HF-promoted aqueous-phase hydrolysis of the Si-O linkage in the Si(OH)₂F-OSi(OH)₃ cluster representing SiO₂, explicit solvation by 3 further H2O, 1 mol dm⁻³ etchant, by an associative mechanism by ωB97M-V/SMD//B3LYP-D4 (remark: this method missed its lab check) => E_elec rel. to isolated reactants (TS1, Si-O formation/H transfer) -22.4 kJ/mol, electronic energy of the first intermediate (adduct) relative to the separated reactants -38.2 kJ/mol, TS2 electronic energy (H transfer, vs. free reactants) -18.1 kJ/mol, electronic energy of the second reaction intermediate (adduct) measured from the reactants at infinite separation -27.9 kJ/mol, relative electronic energy of TS3 (Si-O scission, separated reactants set to zero) -19.7 kJ/mol
Mo-O bond breaking by H₃PO₄(aq) in MoO₃ modeled as a MoO₂(OH)-OMoO₂OH cluster, 3 additional explicit water molecules, 1 M etchant, pathway in which the metal first binds the incoming group by ωB97M-V/SMD//B3LYP-D4 (remark: this method missed its lab check; includes the metal's uptake of water; the metal may hold too few waters; forms with a further bridge, which can be much lower, were left out) => E_elec rel. to isolated reactants (TS1, Mo-O formation/H transfer) -52.1 kJ/mol, relative electronic energy of the intermediate with the bond uncleaved and a new ligand other than water at the metal center (separated reactants = 0) -98.8 kJ/mol, ΔE(TS2, Mo–O cleavage) relative to separated reactants -51.8 kJ/mol, electronic energy of the product complex relative to the isolated reactants -76.6 kJ/mol